| Crystal | Space group | Case | experimental value | Functional | Remark | Result |
|---|---|---|---|---|---|---|
| Ga₃PAs₂ | Cm | - | - | PBE | - | computed widest band gap in the vicinity of the Fermi level 0.904 eV; computed ε(lowest unoccupied) − ε(highest occupied) 0.904 eV |
| Li₄AlTaO₆ | Amm2 | (0 1 0) facet, 15.5 Å film | - | PBEsol | - | electron affinity 1.93 eV |
| CsCrS₂ | R3̄m | (112̄0) facet, 7.3 Å film | - | SCAN | doubtful: it includes the strain energy of another functional's geometry | specific surface energy 0.41 J m-2 |
| Cs₂GeI₆ | Fm3̄m | (1 1 1) facet, 13.1 Å film | - | PBEsol | - | mean distance to the closest neighbouring atom 3.020 angstrom; slab thickness between the outermost nuclei 9.702 angstrom; smallest interatomic separation 2.752 angstrom |
| LuScSiGeO₇ | P1 | - | - | HSE06 | doubtful: it includes the strain energy of another functional's geometry | excess enthalpy over a mechanical mixture of C2 LuScSi₂O₇ and C2 LuScGe₂O₇ 5.814 meV per atom |
| WTiS2Se2 | Cm | sheet, 1 layer | - | PBE+D3(BJ) | - | work function Φ 5.73 eV |
| MgZnCdO3 | Cm | - | - | r²SCAN+D3(BJ) | doubtful | hole eff. mass (directional harmonic avg.) 0.688 m_e |
| Fe₂Ni₃ | R3̄m | (101̄1) facet, 4.3 Å film | - | PBEsol | - | work function Φ 4.74 eV |
| InAlSe3 | R3c | - | - | PET-OMat-S+D3(BJ) (machine-learned potential) | - | Voigt–Reuss–Hill shear modulus 27.61 GPa; Young's modulus E in the Hill approximation 73.14 GPa; stiffness matrix element C11 116.8 GPa; stiffness matrix element C12 58.20 GPa; stiffness matrix element C13 43.08 GPa; stiffness matrix element C33 106.2 GPa |
| θ-Al2O3 | C2/m | (100) surface, 17.0 Å film | Al2O3 (amorphous): electron affinity 3 eV | LDA | - | electron affinity 2.63 eV |
| ordered Hf₀.₅Ti₀.₅O₂ | I4̄m2 | (1 0 0) facet, 3.9 Å film | - | PBE | - | mean distance to the closest neighbouring atom 1.904 angstrom; slab thickness between the outermost nuclei 3.261 angstrom; smallest interatomic separation 1.790 angstrom |
| Si | Ia-3 | Sn substituting for Si, 1 in 32 | - | RPBE | - | computed ε(lowest unoccupied) − ε(highest occupied) 0.000 eV |